Computed values

formula  system  method  remark  result
H/Si(110) at a coverage of one H on every top-layer Si atom  etch step (*Si)(*SiH)2SiH + MeOH(g) → (*Si)(*SiH)2Si(OCH3) + H2(g) (MeOH replacing H), 1.25 nm² cell  HSE06-D3(BJ)//r²SCAN+rVV10 with a ωB97M-V cluster correction  not checked against measurements  adsorption energy before reaction (negative if bound) -0.22 eV; reaction energy (from the separated reactants to the separated products) -0.66 eV; reaction energy (from the separated reactants to the adsorbed products, before desorption) -0.71 eV; desorption energy of the gaseous product 0.05 eV
hydroxylated (101) surface of α-cristobalite SiO2, 4.9 OH nm⁻², all single silanols  reaction O-GaEt2* + NH3 → O-GaEt(NH2)* + C2H6 (co-reactant's ligand exchange; following O-H* + GaEt3 → O-GaEt2* + C2H6; the grafted Ga is bonded to one O and one OH of the surface), 1.63 nm² cell  rev-vdW-DF2//r²SCAN+rVV10  not checked against measurements  adsorption energy before reaction (negative if bound) -0.92 eV; reaction energy (from the separated reactants to the separated products) -0.40 eV; reaction energy (from the separated reactants to the separated products, at the best site found) -0.78 eV; reaction energy (from the separated reactants to the adsorbed products, before desorption) -0.65 eV; desorption energy of the gaseous product 0.25 eV